First-principles data

Formula  Space group  Functional  Lattice thermal conductivity along a at 300 K by the Boltzmann equation in r2SCAN [W/(m K)]  Lattice thermal conductivity along b at 300 K by the Boltzmann equation in r2SCAN [W/(m K)]  Lattice thermal conductivity along c at 300 K by the Boltzmann equation in r2SCAN [W/(m K)]  Free path beyond which half of the heat is carried at 300 K by the Boltzmann equation in r2SCAN [nm]  Mean lattice thermal conductivity with one isotope of each element at 300 K by the Boltzmann equation in r2SCAN [W/(m K)]  Share of the heat-carrying phonons' scattering that is by four-phonon collisions at 300 K by the Boltzmann equation in r2SCAN [%]  experimental value
In$_2$BaSb$_4$  No. 62  r2SCAN  0.69  1.32  0.44  16.1  0.82  11.8  thermal conductivity = 1.7 W/(m K) (298 K, total, ingot sample, p-type)